Computed values

DFT (r2SCAN) run on Sc-Ni-Cd-Pb compound Sc₂Ni₄CdPb (space group P4/mmm, no. 123) finished: formation enthalpy = -0.28 eV/atom